First-principles data

monoclinic ScGa2AlN4 in Pm, No. 6 was studied in PBEsol, where its conduction-band effective mass equals 0.28 m_e.

monoclinic RbKCuP in P21/m, No. 11 was studied in r2SCAN, where its conduction-band effective mass equals 0.41 m_e.

trigonal CdHg3Zn4S8 in P3m1, No. 156 was studied in LDA (remark: doubtful: the gap is so narrow that the bands may be inverted), where its conduction-band effective mass equals 0.06 m_e.

orthorhombic Cu3ClI2 in Imm2, No. 44 was studied in TASK, where its conduction-band effective mass equals 0.26 m_e.

Within r2SCAN, monoclinic CaPb3Ge2O8 in C2, No. 5 is found to have a conduction-band effective mass of 1.28 m_e.

Within optB88-vdW, spinel cadmium gallate in Fd-3m, No. 227 (external pressure of 4 GPa) is found to have a conduction-band effective mass of 0.21 m_e.

Ti2N2O in Cmc21 was studied in PBEsol, where its conduction-band effective mass equals 0.93 m_e.

trigonal Ba2SrZr2TiO9 in P-3m1, No. 164 was studied in SCAN, where its conduction-band effective mass equals 0.66 m_e.

cinnabar-type mercury selenide (in the HgS lattice) was studied in r²SCAN+D3(BJ) (remark: doubtful), where its conduction-band effective mass equals 0.60 m_e. In experiments on unstrained HgSe (F-43m), the electron mass is 0.03 m_e (density-of-states).

triclinic CuAg3Zn2Si2S8 in P1, No. 1 ([010] axis strained uniaxially by -2%) was studied in r2SCAN, where its conduction-band effective mass equals 0.24 m_e.

Within PBEsol, SnGe2SiS8 in P-4 is found to have a conduction-band effective mass of 0.58 m_e.

Within r²SCAN+D3(BJ), triclinic C3H6N8O6 in P-1, No. 2 (external pressure of 2 GPa) (remark: doubtful) is found to have a conduction-band effective mass of 5.84 m_e.